DFT results

[DFT (r2SCAN)] cubic cobalt disilicide (CoSi₂) in Fm3̄m, cubic, F at a vacancy trap on the Si sublattice, F coordinated by 1 Si and 2 Co: minimum F-Si distance = 1.76 Å, minimum F-Co distance = 2.02 Å, distance from F to the nearest ideal Si lattice site (vacant) = 1.04 Å